Simulation summary

Task: estimate the r²SCAN result for orthorhombic LaY2P3 in No. 71.
Answer: average atomic basin volume of lanthanum from Bader analysis 21.2 Å³, average atomic basin volume of yttrium from Bader analysis 15.6 Å³ and average atomic basin volume of phosphorus from Bader analysis 31.8 Å³

Task: estimate the r²SCAN result for stillwellite-type BaBAsO5.
Answer: average atomic basin volume of barium from Bader analysis 23.7 Å³, average atomic basin volume of boron from Bader analysis 1.2 Å³, average atomic basin volume of arsenic from Bader analysis 7.9 Å³ and average atomic basin volume of oxygen from Bader analysis 15.5 Å³

Q: What does r²SCAN give for Sr3Pd2In9 in Immm?
A: The average atomic basin volume of strontium from Bader analysis is 20.2 Å³, the average atomic basin volume of palladium from Bader analysis is 24.4 Å³ and the average atomic basin volume of indium from Bader analysis is 27.5 Å³.

Q: What does r²SCAN give for Mg5PdPb in P4/mmm?
A: The average atomic basin volume of magnesium from Bader analysis is 8.3 Å³, the average atomic basin volume of palladium from Bader analysis is 55.5 Å³ and the average atomic basin volume of lead from Bader analysis is 54.3 Å³.

Task: estimate the r²SCAN result for orthorhombic Gd2Pt3InGa4 in No. 36.
Answer: average atomic basin volume of gadolinium from Bader analysis 16.9 Å³, average atomic basin volume of platinum from Bader analysis 24.4 Å³, average atomic basin volume of indium from Bader analysis 18.9 Å³ and average atomic basin volume of gallium from Bader analysis 15.4 Å³

Q: What does r2SCAN+rVV10 give for orthorhombic CsTmZnS3 in No. 63?
A: The average atomic basin volume of cesium from Bader analysis is 36.1 Å³, the average atomic basin volume of thulium from Bader analysis is 14.1 Å³, the average atomic basin volume of zinc from Bader analysis is 12.7 Å³ and the average atomic basin volume of sulfur from Bader analysis is 31.1 Å³.

Q: What does r2SCAN+rVV10 give for monoclinic SrTeS3 in No. 11?
A: The average atomic basin volume of strontium from Bader analysis is 18.7 Å³, the average atomic basin volume of tellurium from Bader analysis is 20.4 Å³ and the average atomic basin volume of sulfur from Bader analysis is 28.9 Å³.

Q: What does r²SCAN give for FeCu5Au6 in Immm?
A: The average atomic basin volume of iron from Bader analysis is 10.5 Å³, the average atomic basin volume of copper from Bader analysis is 10.9 Å³ and the average atomic basin volume of gold from Bader analysis is 18.5 Å³.